{"formula": "amorphous SiO₂ surface bearing 4.1 OH per square nanometer", "case": "etch step (*O)3SiF + CF2(g) → (*O)2SiF-CF2-*O (CF2 inserting into the Si-O back bond), at a site with one Si that starts bonded to F at 1.58, O at 1.60, O at 1.61 and O at 1.63 Å, whose 1.60 Å bond breaks, 1.45 nm² cell", "xc": "r2SCAN+rVV10", "remark": "not checked against measurements; one patch of a glass that a learned potential made; one site of one small amorphous model; the reference surface relaxed to a lower form; the surface is metastable, as it has a lower form", "energy change on adsorption of the intact reactant (negative if bound) [eV]": -0.23, "E(product) − E(separated reactants) [eV]": -0.47, "ΔE_rxn (separated reactants → product, best site found) [eV]": -1.63}
{"formula": "non-crystalline InGaZnO₄ formed by cooling at 3 kelvin per picosecond", "case": "O atom (bonded to 3 In and 1 Ga; 3.29 Å from the defect) at an O vacancy (charge 0; the missing O was bonded to 1 In, 1 Ga and 1 Zn; nearest metals Zn at 1.5 Å, In at 1.6 Å, Ga at 2.6 Å, Ga at 3.3 Å and In at 3.7 Å)", "xc": "LAK on r2SCAN geometries", "remark": "such values missed their lab check; a learned potential made the glass", "¹⁷O quadrupole coupling constant (C_Q) [MHz]": 3.33}
{"formula": "NH₂ on Ru(101̄5) with 1.2 chd nm⁻² preadsorbed", "case": "1.69 nm² cell, chd: 1,3-cyclohexadiene", "xc": "r2SCAN+rVV10//rev-vdW-DF2", "remark": "the same calculation in rev-vdW-DF2 missed its lab check on clean surfaces", "formation energy relative to NH₃(g) and H₂(g) [eV]": -1.20}
{"formula": "diamond cubic Si", "sg": "Fd-3m", "case": "Sb on Si's site next to Te on Si's site, net spin 1 μB at charge +2 and 0 μB at charge +1", "xc": "HSE06 + one-dimensional multiphonon theory", "remark": "it has rearranged away from the named sites; the pair isn't bound at some charges; one vibration describes it poorly; such values missed their lab check badly, and real capture can be far faster", "σp(T = 300 K) for direct multiphonon capture of a hole at a defect of charge +1 [cm²]": 5.6e-17, "σp(T = 150 K) for direct multiphonon capture of a hole at a defect of charge +1 [cm²]": 1.2e-18, "σp(T = 450 K) for direct multiphonon capture of a hole at a defect of charge +1 [cm²]": 2e-16, "hole trapping coefficient at 300 K via direct multiphonon emission, trap charge state +1 prior to capture [cm³/s]": 8.7e-10, "local Arrhenius activation energy of the cross-section for capturing a hole at charge +1, near 300 K [eV]": 0.10}
{"formula": "C on N's site with added H near the interface of Al2O3 on GaN(0001)", "case": "6.1 Å into the GaN from interface 2, the N face, (000-1), of GaN against Al2O3", "xc": "HSE06", "remark": "one site in one model; not checked against measurements", "reaction energy ΔE of passivation by atom exchange with H₂ molecules, for a Fermi level in the middle of the GaN band gap (ΔE < 0 if exothermic) [eV]": -0.29}
{"formula": "aqueous conversion of [Ce(C6H5O3)(H2O)6]²⁺ (dodecahedral, doublet, ligand bound by 1 carbonyl O and 1 phenolic O) to [Ce(C6H5O3)(H2O)7]²⁺ (capped square antiprismatic, doublet, ligand bound by 1 carbonyl O and 1 phenolic O)", "case": "balanced by liquid water; ligand, in any protonation state: maltolate", "xc": "r2SCAN-D4/SMD//B3LYP-D4 with no outer waters", "remark": "not checked against measurements; Ce's f orbital was held fixed, which can move it by several kJ/mol", "standard Gibbs free energy change at 25 °C [kJ/mol]": 2.5}
{"formula": "surface reaction AlH₂Cl* → AlH₂* + Cl* over η2-CuAl(001) (Al/Cu termination, b < c < a setting)", "xc": "RPBE//rev-vdW-DF2", "remark": "this method puts whole depositions too far uphill", "reaction energy E_rxn, non-interacting separate adsorbates [eV]": 0.14}
{"formula": "monoclinic zirconium(IV) oxide", "sg": "P2₁/c", "case": "nearest-neighbor Oᵢ–Si_Zr pair, charge -1, spin 1/2, about C1 symmetry, nucleus: Zr with 7 O at 2.08 to 2.21 Å, 3.28 Å from the atom with the most spin", "xc": "HSE06", "remark": "this charge is never the stable one; the isotropic part is numerically unsure by about 3 MHz; the isotropic part lacks core polarization", "isotropic hyperfine parameter a for zirconium-91 [MHz]": 5.50}
{"formula": "titanium monosilicide", "sg": "Pnma", "case": "cleavage along the (001) plane, FeB-type structure, axes b < c < a, cut between atomic planes 1.28 Å apart, with Ti outermost on both sides", "xc": "PBEsol on rescaled r2SCAN geometries", "remark": "not checked against measurements", "ideal work of separation to form two surfaces relaxed with (1×1) periodicity [J m⁻²]": 4.34, "unrelaxed work of separation (both surfaces combined) [J m⁻²]": 4.72, "peak cohesive stress in unrelaxed cleavage, approximated by the stress at r2SCAN's peak-stress opening [GPa]": 33.7}
{"formula": "an O vacancy with added H near the interface of amorphous HfO2 on amorphous Al2O3", "case": "0.9 Å into the amorphous HfO2 from interface 1", "xc": "r²SCAN", "remark": "one site in one model; the passivant doesn't stay bonded at the defect; this method missed its lab check", "O-H bond distance, charge state +3 [angstrom]": 0.983, "harmonic wavenumber of the O-H stretching vibration for charge state +3 [cm^-1]": 3335, "anharmonic O–H stretching frequency, charge state +3 [cm^-1]": 3024, "harmonic O–D stretching frequency, charge state +3 [cm^-1]": 2428, "anharmonic ν(O-D), q = +3 [cm^-1]": 2265}
{"formula": "disilicon dinitride oxide", "sg": "Cmc2₁", "case": "Mn_Si, net spin 2 μB at charge +1 and 3 μB at charge 0", "xc": "DD-r2SCAN", "remark": "such barriers missed their lab check, and real ones can be far lower", "classical thermal barrier for hole capture from the 1D configuration-coordinate model, starting charge state 0 [eV]": 0.05, "Marcus barrier for hole capture in charge state 0 [eV]": 0.02}
{"formula": "alpha-Al2O3", "sg": "R-3c", "case": "Ca on Al's site next to Ge on Al's site, charge +2, spin 1, about C1 symmetry, nucleus: O with 3 Al at 1.86 to 1.94 Å, 1 O at 2.13 Å and 1 Ca at 2.15 Å, 5.82 Å from the atom with the most spin", "xc": "HSE06", "¹⁷O principal hyperfine coupling constant (smallest in magnitude) [MHz]": 2.42, "oxygen-17 hyperfine interaction tensor eigenvalue with the middle absolute value [MHz]": 2.59, "oxygen-17 hyperfine interaction tensor eigenvalue farthest from zero [MHz]": -107, "core-polarisation term of the isotropic ¹⁷O HFCC [MHz]": 30.3}
{"formula": "gaseous Cr(CO)4(N2)", "case": "name: tetracarbonyl(dinitrogen)chromium", "xc": "G0W0@ωB97X-D3(BJ)//ωB97X-D3(BJ)", "remark": "not checked against measurements", "EB of occupied level 13 (numbered from the HOMO, degenerate levels grouped) [eV]": 34.1, "EB of occupied level 14 (numbered from the HOMO, degenerate levels grouped) [eV]": 34.7, "EB of occupied level 15 (numbered from the HOMO, degenerate levels grouped) [eV]": 35.2}
{"formula": "amorphous HfO₂ with 6.7 OH groups per square nanometer", "case": "reaction O-H* + O-HfCl3* → (O)2HfCl2* + HCl (later ligand exchange; following O-H* + HfCl4 → O-HfCl3* + HCl; the grafted Hf is bonded to one O and one OH of the surface), 1.19 nm² cell", "xc": "transition-state theory on RPBE//r2SCAN+rVV10", "remark": "r2SCAN+rVV10 missed its lab check on barriers; a higher saddle may lie on the way; may be largely strain; one patch of a glass that a learned potential made", "log10 of the rate constant in s⁻¹ at 100 °C": -1.7, "log10 of the rate constant in s⁻¹ at 200 °C": 1.2, "log10 of the rate constant in s⁻¹ at 300 °C": 3.1, "log10 of the rate constant in s⁻¹ at 400 °C": 4.4}
{"formula": "gaseous SbMe2(NiPr2)⁻", "case": "doublet, anion of: (diisopropylamido)dimethylantimony", "xc": "ωB97X-D3(BJ)", "remark": "the ion is at best metastable", "Hirshfeld atomic charge of Sb [e]": 0.07, "least positive Hirshfeld charge on one methyl ligand [e]": -0.28, "most positive sum of stockholder (Hirshfeld) atomic charges over one methyl ligand [e]": -0.20, "q_Hirsh(NiPr₂) [e]": -0.59, "Hirshfeld spin density on Sb": 0.58, "minimum Hirshfeld spin population on a single methyl ligand": 0.03}
{"formula": "a-In-Ga-O (cation ratio In:Ga = 1:2)", "case": "O atom (bonded to 1 In and 3 Ga at 1.95 to 2.19 Å), defect-free, quenched sample 3", "xc": "r²SCAN", "remark": "such values missed their lab check; a learned potential made the glass", "¹⁷O quadrupole coupling constant (C_Q) [MHz]": 2.67, "quadrupolar asymmetry parameter ηQ": 0.67}
{"formula": "3C-SiC", "sg": "F-43m", "case": "Co on C's site, charge +2, 1 unpaired electron, Co relaxed off the site, like an interstitial beside a vacancy", "xc": "r²SCAN", "Co displacement from the ideal lattice site [angstrom]": 1.36}
{"formula": "MFM capacitor at 0 V (ferroelectric: tetragonal P4mm PbTiO₃ (001), both electrodes: Fe (001))", "case": "17 cation planes thick, ending in TiO2, bcc Fe strained to fit the film, abrupt single-domain model", "xc": "PBEsol on r2SCAN+rVV10 geometries", "remark": "the same calculation in r2SCAN+rVV10 missed its lab check; carriers spilled into the film in r2SCAN+rVV10, so barriers and fields reflect a pinned band edge, not the interface; electrons in the film probably pin an interface's barrier; includes any change in the interface's bonding", "change in electron Schottky barrier height on polarization reversal (P away from minus toward the electrode) [eV]": 0.48}
{"formula": "amorphous In-Zn oxide (In:Zn = 5:1)", "case": "O atom (neighbours In at 2.08 Å (which has 4 O), In at 2.22 Å (6 O), In at 2.35 Å (6 O), In at 2.35 Å (6 O); 3.2 Å from the defect) at an O vacancy holding one H (charge 0; as H on metal; the missing O was bonded to 3 In; nearest metals In at 2.1 Å, In at 2.1 Å, In at 2.2 Å, In at 3.1 Å and Zn at 3.5 Å)", "xc": "LAK on r2SCAN geometries", "remark": "a learned potential made the glass; the structure isn't a minimum in HSE06; it may ionize in a larger cell; this form is never the stable one in HSE06", "atomic s spin population ρs in the PAW sphere [electrons]": 0.005, "p-orbital spin population in the atom's PAW sphere [electrons]": 0.063}
{"formula": "zirconium(IV) silicate", "sg": "I4₁/amd", "case": "nearest-neighbor Hᵢ–La_Zr pair, charge 0, C1 symmetry, atom: the defect's H, with 1 O as neighbours", "xc": "r²SCAN", "Einstein frequency along the stiffest axis (all other atoms fixed) [cm^-1]": 3168, "middle principal Einstein frequency of the atom with the rest of the lattice held fixed [cm^-1]": 1200, "lowest vibrational wavenumber from the single-atom partial Hessian (all other atoms frozen) [cm^-1]": 704}
{"formula": "rock salt magnesium monoxide", "case": "nearest-neighbor Li_Mg–Li_Mg pair, in its lowest form at each charge", "xc": "HSE06", "remark": "the pair may not be bound; not checked against measurements", "minimum principal component of the elastic dipole tensor, charge state -2, Fermi level at the valence band maximum (positive for expansion) [eV]": 2.2, "elastic dipole P_mid (intermediate eigenvalue, positive for outward expansion of the crystal), charge -2, EF = VBM [eV]": 2.6, "largest elastic dipole eigenvalue at charge -2, Fermi energy at the valence-band maximum (positive if the lattice expands) [eV]": 2.6}
{"formula": "gas-phase abstraction Rh(EtCp)(CO)2 + Cl → Rh(cyclo[C(CH2CH2)CHCHCHCH])(CO)2 + HCl", "xc": "PW6B95-D3(BJ)//ωB97X-D3(BJ)", "remark": "the same calculation in ωB97M-V missed its lab check on transition metals' reaction enthalpies", "enthalpy of reaction at 298 K [kJ/mol]": -8.1}
{"formula": "In-Ga-Zn oxide (amorphous, 5:1:3 metal atomic ratio)", "case": "O atom (of a hydroxyl; neighbours Zn at 2.10 Å (which has 5 O), In at 2.16 Å (6 O), In at 2.23 Å (5 O); H at 0.977 Å; 0.98 Å from the defect) at interstitial H (charge +1; as a hydroxyl; nearest metals Zn at 2.4 Å, Zn at 2.5 Å, Zn at 2.5 Å, In at 2.6 Å and In at 2.7 Å)", "xc": "LAK on r2SCAN geometries", "remark": "such values missed their lab check; a learned potential made the glass; the structure isn't a minimum in HSE06; includes a lasting rearrangement of the glass", "¹⁷O quadrupole coupling constant (C_Q) [MHz]": -6.39, "quadrupolar asymmetry parameter ηQ": 0.24}
{"formula": "silicon-doped Hf₀.₂₅Zr₀.₇₅O₂ in the polar Pca2_1 phase, Si on 6.25% of cation sites", "case": "stress-free, one quasi-random Zr23Hf7Si2O64 cell, uniform polarization reversal through the tetragonal structure", "xc": "r2SCAN+rVV10", "remark": "not checked against measurements; a more distorted form of the stress-free polar phase is lower", "ΔE(reversed − initial), same dopant site occupancy [meV per formula unit]": 14.7, "spontaneous polarization Ps (half the switched charge along c) [μC cm⁻²]": 40.0}